{"formula": "CsAlAsH", "sg": "P3m1, #156", "case": "+0.8% biaxial strain parallel to (0001)", "xc": "SCAN", "calculated smallest direct gap [eV]": 2.225}
{"formula": "Y2SeO6", "sg": "I-42m, #121", "xc": "AM05", "calculated smallest direct gap [eV]": 3.323}